Computed values

(111) Nb6AlSn surface (space group #200)
functional: r2SCAN
WF: 3.81 eV

LaGa2 (space group P6/mmm), (11-22) surface
functional: r2SCAN
WF: 3.58 eV